[RPBE] Zr on the Cu site at the (101)[010] symmetric tilt grain boundary in θ-CuAl2, Γ = 1/0.92 atoms/nm² (remark: not checked against measurements; a lower structure of the clean boundary exists; a lower, rearranged form isn't counted; may depend strongly on the coverage): solute segregation energy to the energetically preferred site from a substitutional site in bulk CuAl2 (negative if bound) = -0.96 eV